Calculated properties

Within AM05, Sc2PCl (Fmmm) (under 6 GPa pressure) is found to have a density of electronic states g(E) within roughly 0.2 eV on either side of the Fermi level of 0.632 states/eV per atom.
When CoAl (Pm-3m) is measured, the Young's modulus is 294 GPa (B2). Within GGA-PBE, B2 CoAl (Pm-3m) is found to have a density of electronic states g(E) within roughly 0.2 eV on either side of the Fermi level of 0.441 states/eV per atom, an average vF of 3.082 10⁵ m/s, a G_Hill of 110.8 GPa, an E_VRH of 275.6 GPa, a c11 of 280.4 GPa and a c12 of 128.3 GPa.
When Ir (Fm-3m) is measured, the shear modulus is 209.86 GPa, the Young's modulus is 517 GPa, the C11 is 600 GPa (fcc, single crystal, 298 K) and the C12 is 242 GPa (single crystal, 300 K). Within r²SCAN, Ir is found to have a density of electronic states g(E) within roughly 0.2 eV on either side of the Fermi level of 0.904 states/eV per atom, an average vF of 7.982 10⁵ m/s, a G_Hill of 239.5 GPa, an E_VRH of 593.3 GPa, a c11 of 635.1 GPa and a c12 of 249.7 GPa.
Within GGA-PBEsol, PtCoGeSi (P4mm) is found to have a density of electronic states g(E) within roughly 0.2 eV on either side of the Fermi level of 0.553 states/eV per atom and an average vF of 3.330 10⁵ m/s.
delafossite PdCoO2 was studied in revPBE (remark: doubtful), where its density of electronic states g(E) within roughly 0.2 eV on either side of the Fermi level equals 0.147 states/eV per atom.
Within LDA, YTlGe (Cmcm) is found to have a density of electronic states g(E) within roughly 0.2 eV on either side of the Fermi level of 0.458 states/eV per atom.
hcp Fe (P63/mmc) (+1% biaxial strain in the (0001) plane) was studied in GGA-PBEsol, where its density of electronic states g(E) within roughly 0.2 eV on either side of the Fermi level equals 1.218 states/eV per atom, its average vF equals 3.694 10⁵ m/s, its energy difference ΔE with respect to the unstrained lattice equals 4.059 meV/atom and its ⟨σ∥⟩ (tension positive) equals 6.599 GPa.
Within GGA-PBEsol, ordered VSi0.75Ge0.25 (Pmmm) is found to have a density of electronic states g(E) within roughly 0.2 eV on either side of the Fermi level of 0.720 states/eV per atom.
GeCuPF (P4/mmm) was studied in LDA, where its density of electronic states g(E) within roughly 0.2 eV on either side of the Fermi level equals 0.159 states/eV per atom and its average vF equals 11.31 10⁵ m/s.
Within GGA-PBEsol, Li3ZnSn (R3m) (ε_[0001] = +3.6%, uniaxial) is found to have a density of electronic states g(E) within roughly 0.2 eV on either side of the Fermi level of 0.216 states/eV per atom.
Within revPBE, Sc4In2SbAs (P4/mmm) is found to have a density of electronic states g(E) within roughly 0.2 eV on either side of the Fermi level of 0.930 states/eV per atom.
Within r2SCAN+D3(BJ), ScNbSe2Te2 (P-6m2) is found to have a density of electronic states g(E) within roughly 0.2 eV on either side of the Fermi level of 0.970 states/eV per atom.
ZrReS3Te (P3m1) was studied in GGA-PBE, where its density of electronic states g(E) within roughly 0.2 eV on either side of the Fermi level equals 0.846 states/eV per atom.
PbSiCSn (R3m) was studied in GGA-PBE, where its density of electronic states g(E) within roughly 0.2 eV on either side of the Fermi level equals 0.351 states/eV per atom and its average vF equals 8.538 10⁵ m/s.
Pb2RuSnO6 (C2/m) was studied in GGA-PBEsol, where its density of electronic states g(E) within roughly 0.2 eV on either side of the Fermi level equals 0.447 states/eV per atom, its spin polarization near the Fermi level equals -92.61 % and its max. atomic spin moment ms equals 1.292 μ_B.
Hf3VAlSi3 (Pm) (ε_[010] = +1.2%, uniaxial) was studied in GGA-PBEsol, where its density of electronic states g(E) within roughly 0.2 eV on either side of the Fermi level equals 0.337 states/eV per atom, its energy difference ΔE with respect to the unstrained lattice equals 1.234 meV/atom and its uniaxial stress σ (positive in tension) equals 2.095 GPa.
Mo2MnB2 (P4/mbm) was studied in GGA-PBEsol (remark: not the ground state), where its density of electronic states g(E) within roughly 0.2 eV on either side of the Fermi level equals 0.511 states/eV per atom, its spin polarization near the Fermi level equals 4.19 % and its max. atomic spin moment ms equals 1.953 μ_B.
TiHf2NbSi4 (Pmmm) (sheared by +3.6% between the [010] and [001] axes) was studied in GGA-PBEsol, where its density of electronic states g(E) within roughly 0.2 eV on either side of the Fermi level equals 0.524 states/eV per atom, its energy difference ΔE with respect to the unstrained lattice equals 0.424 meV/atom and its tangential stress equals 0.352 GPa.
Within r2SCAN+rVV10, WNbSe3Te (P3m1) (+1% biaxial strain in the (0001) plane) is found to have a density of electronic states g(E) within roughly 0.2 eV on either side of the Fermi level of 0.500 states/eV per atom.
PbCr2SiO6 (P4mm) was studied in r²SCAN, where its density of electronic states g(E) within roughly 0.2 eV on either side of the Fermi level equals 0.323 states/eV per atom, its spin polarization near the Fermi level equals 100 % and its max. atomic spin moment ms equals 2.390 μ_B.
Within GGA-PBE, In2NP (P4/mmm) is found to have a density of electronic states g(E) within roughly 0.2 eV on either side of the Fermi level of 0.395 states/eV per atom and an average vF of 5.006 10⁵ m/s.
Within GGA-PBE, MnFe4 (I4/mmm) (+1% biaxial strain parallel to (001)) (remark: doubtful) is found to have a density of electronic states g(E) within roughly 0.2 eV on either side of the Fermi level of 0.981 states/eV per atom, a spin polarization near the Fermi level of 6.73 %, a max. atomic spin moment ms of 2.378 μ_B, an energy difference ΔE with respect to the unstrained lattice of 2.564 meV/atom and a ⟨σ∥⟩ (tension positive) of 3.029 GPa.
Within GGA-PBE, TaWMoN3 (R3) (+1.5% biaxial strain in the (0001) plane, other dimensions held) is found to have a density of electronic states g(E) within roughly 0.2 eV on either side of the Fermi level of 0.526 states/eV per atom, an energy difference ΔE with respect to the unstrained lattice of 11.32 meV/atom and a ⟨σ∥⟩ (tension positive) of 11.04 GPa.
Hf2V (P-3m1) (-1% biaxial strain parallel to (0001)) was studied in GGA-PBE, where its density of electronic states g(E) within roughly 0.2 eV on either side of the Fermi level equals 1.035 states/eV per atom, its energy difference ΔE with respect to the unstrained lattice equals 2.521 meV/atom and its ⟨σ∥⟩ (tension positive) equals -1.996 GPa.